DFT results

| crystal | symmetry | case | theory | remark | result |
|---|---|---|---|---|---|
| wurtzite CoO(0001) with 5.7 bridging OH per nm² (a model of cobalt's native oxide) | - | reaction MoF6 → MoF5* + F*, 1.40 nm² cell | HSE06-D3(BJ)//r2SCAN+rVV10 | not checked against measurements; a structure isn't fully relaxed; its electronic state is in doubt; other bonds change too | reaction energy from the separated reactants to the adsorbed products, with the surface annealed -2.95 eV |
| Zn–O bond scission in Zn(OH)(H2O)2–OZn(OH)(H2O)2 by the HF2⁻ ion in water (cluster model of In-, Ga-, Zn- or Sn-based oxides like IGZO or ITO) | - | with 3 extra explicit water molecules and 1 M etchant, route where the new group first attaches to the metal | B3LYP-D4/C-PCM | this method missed its lab check; the metal has fewer neighbors than in many solids, so may react far more easily than its film; the metal may hold too few waters; ωB97M-V's barriers on metals are below measured ones; forms with a further bridge, which can be much lower, were left out | Gibbs free energy at 25 °C of the upper point relative to the lower point (points taken from the ωB97M-V barrier) 46.2 kJ mol⁻¹ |
| step in which adsorbed CHNC(CH3)NC and adsorbed O react to give adsorbed CNC(CH3)NC and adsorbed OH on Rh(111) | - | - | harmonic transition-state theory on optB88-vdW//rev-vdW-DF2 | the same calculation in rev-vdW-DF2 missed its lab check on barriers | log10 of the forward rate coefficient in s⁻¹ per surface site at 200 °C, for unit coverages of the reactants -1.5; log10 of the forward rate coefficient in s⁻¹ per surface site at 300 °C, for unit coverages of the reactants 1.2; log10 of the forward rate coefficient in s⁻¹ per surface site at 400 °C, for unit coverages of the reactants 3.1; common logarithm of the rate constant of the back reaction in s⁻¹ per site, at 300 °C and unit coverages -0.4 |
| single W adatom on bare bixbyite In2O3(111) | - | reactive adsorption included | GGA-PBEsol | the same calculation in r2SCAN+rVV10 missed its lab check; it reacts with the surface, and a lower structure may well be missing | energy required to remove the adatom from the surface to vacuum as a free atom 8.53 eV |
| amorphous InGaZnO_x (In/Ga/Zn molar ratio 1/3/6) | - | Zn atom (bonded to 3 O; to 4 O without the defect; 1.60 Å from the defect) at an O vacancy (charge 0; the missing O was bonded to 4 Zn; nearest metals Zn at 1.6 Å, Zn at 1.7 Å, Zn at 1.8 Å, Zn at 1.9 Å and Zn at 2.7 Å) | r²SCAN | such values missed their lab check; a learned potential made the glass | ⁶⁷Zn quadrupolar coupling constant C_Q 15.9 MHz; η (EFG) 0.63 |
| polar orthorhombic (Pca21) ZrO2 with Te on 3.12% of the cation sites | - | unstressed, a single quasi-random Zr31TeO64 supercell, uniform P reversal in which polar and spacer layers trade places | HSE06 on r2SCAN+rVV10 geometries | the band's highest image may be no saddle; another path to the same state is lower | calculated bandgap energy (at the transition state) 4.24 eV |
| Pca21-phase HfO2 with yttrium on 6.25% of its cation sites, 1.56% of its O sites vacant to compensate and a further 3.12% vacant without compensation | - | no applied stress, random alloy modelled by one Hf30Y2O61 SQS, single-domain, axis convention: 1 the longest axis, 3 parallel to P on the fluorite-referenced branch | r2SCAN+rVV10 | not checked against measurements; an electronic state is unsure | e33 -1.48 C m⁻²; e31 -1.22 C m⁻²; e32 -1.26 C m⁻²; e15 -0.16 C m⁻²; e24 0.57 C m⁻² |
| CaPd5 | P6/mmm | (11-20) top surface, current along [0001], single crystal with fully diffuse surfaces | r2SCAN + a Boltzmann size-effect model | not checked against measurements; its bulk resistivity comes from a calculation that missed its lab check | square-wire resistivity at 295 K and 5 nm linewidth 25.1 μΩ cm; square-wire resistivity at 295 K and 10 nm linewidth 20.8 μΩ cm; square-wire resistivity at 295 K and 20 nm linewidth 18.5 μΩ cm |
| EtNH2 adsorbed on bare Cu(111) | - | undissociated, 1.14 molecules/nm² | r2SCAN+rVV10 | - | closest bonding distance of adsorbate N to surface Cu 2.09 Å; largest C-N bond length change upon adsorption 0.020 Å |
| unsupported 8-cation-layer HfO2 (-101) slab cleaved from the monoclinic P21/c phase | - | 3 O replaced by NH on each surface per 35 Å² cell | r2SCAN+rVV10 | not checked against measurements | longitudinal surface stress along the 5.18 Å edge of the surface cell (negative if compressive) 1.03 N/m; in-plane surface stress normal to the 5.18 Å lattice vector (positive = tensile) 0.32 N/m; magnitude of the shear component of the surface stress along the 5.18 Å axis 0.00 N/m |
| ligand redistribution SiH2Cl2(g) + SiH3N(CH3)2(g) → SiHCl2N(CH3)2(g) + SiH4(g) | - | - | r2SCAN-D4//ωB97X-D3(BJ) | not checked against measurements | enthalpy of reaction at 298 K -34.0 kJ mol⁻¹ |
| P21/c Hf0.5Zr0.5O2 with 9.38% of the cations replaced by Be, charge-balanced by O vacancies at 4.69% site concentration | - | fully relaxed, single Zr15Hf14Be3O61 SQS | HSE06 on r2SCAN+rVV10 geometries | not checked against measurements | calculated bandgap energy (counting any defect levels) 5.12 eV |
| chromium–iridium neutral-atom pair in isolation | - | spin-polarized (unrestricted), lowest state found | scalar-relativistic Hartree-Fock | unlike r2SCAN's | number of spin-up minus spin-down electrons with the atoms 0.5 Å apart 5 |
| gas-phase dissociative ionization e⁻ + SeMe(SMe) → SeMe + SMe⁺ + 2 e⁻ | - | - | CCSD(T)//ωB97X-D3(BJ) | not checked against measurements | thermochemical threshold E_th(0 K) 11.59 eV |
| GaInO4Zn | No. 160 | Sb replacing In (Sb_In), orientationally averaged, ordered configuration, 1×10²⁰ cm⁻³ defects in the +2 charge state, without scattering by free carriers | HSE06 (partly with r2SCAN force constants) + T-matrix and Boltzmann transport | the same calculation in r2SCAN missed its lab check on dopants that give free carriers; the defect's scattering is probably a little low; the real, disordered material conducts heat much less well | lattice thermal conductivity at 300 K with defect scattering from force-constant changes only 23.0 W m⁻¹ K⁻¹ |
| Pd5GaP | P4/mmm | r2SCAN structure | r2SCAN + SOC | the lattice has imaginary phonons at 295 K in one or more functionals | ρλ along the a axis at constant λ 42.9 ×10⁻¹⁶ Ω m²; product of bulk resistivity and electron mean free path for current along c, with constant mean free path 28.5 ×10⁻¹⁶ Ω m²; ρλ (constant λ, from direction-averaged σ) 36.7 ×10⁻¹⁶ Ω m² |